At the rSCAN level, a sheet of MoW2S6 shows an electron affinity of 4.31 eV.
According to DFT (r2SCAN), Sn₂S₃Te (No. 46) has a lattice constant a of 7.844 Å, a lattice constant b of 10.68 Å and a lattice constant c of 7.514 Å.
According to PET-MAD-S 1.6 (machine-learned potential), GaAlS₃ (No. 9) has a volume of 21.9 Å³ per atom.
At the DFT-PBE level, the (110) surface of antifluorite Li₂O (8.2 Å thick layer) shows a surface energy of 0.93 J/m².